crystal; space group; theory; theoretical direct band gap [eV]
K₂Na₃Br₅; C2/m; HSE; 5.210